Calculated properties

PBEsol run on body-centered cubic potassium finished: C44 = 2.91 GPa, νH = 0.339 [measured: C44 1.88 GPa (bcc, single crystal, 295 K, adiabatic), Poisson's ratio 0.35 (bcc, polycrystal, derived from measured elastic moduli)]
PET-OMat-S (machine-learned potential) run on ordered Ta0.5Nb0.5P (P-6m2) (remark: doubtful: it relaxed to a cell whose proportions differ from the given one's by over 8%) finished: C44 = 133.2 GPa
PET-OMat-S (machine-learned potential) run on Ge2Si3C3Sn2 (R3m) finished: C44 = 52.91 GPa
PET-OMAD-S+D3(BJ) (machine-learned potential) run on scandium iodide (P-31m) finished: C44 = 9.24 GPa, νH = 0.221
PBE run on NaLaBiI (P4/mmm) finished: C44 = 10.49 GPa, νH = 0.268, polycrystalline P-wave velocity = 3.083 km/s, polycrystalline shear wave velocity = 1.735 km/s, elastic-constant Debye temperature TD = 173.7 K
PBE run on GaB2As2Sb (P3m1) finished: C44 = 59.85 GPa, νH = 0.207, empirical Vickers hardness estimate = 9.668 GPa, polycrystalline P-wave velocity = 5.673 km/s, polycrystalline shear wave velocity = 3.449 km/s, elastic-constant Debye temperature TD = 427.7 K
PBEsol run on Sn2CdSeTe2 (P3m1) finished: C44 = 25.99 GPa, νH = 0.324, polycrystalline P-wave velocity = 3.462 km/s, polycrystalline shear wave velocity = 1.765 km/s, elastic-constant Debye temperature TD = 193.6 K
MACE-MPA-0 (machine-learned potential) run on ZrZn2Al (P4/mmm), fixed ZrZn2Ga cell finished: C44 = 84.90 GPa, νH = 0.233, polycrystalline P-wave velocity = 5.969 km/s, polycrystalline shear wave velocity = 3.522 km/s, elastic-constant Debye temperature TD = 453.3 K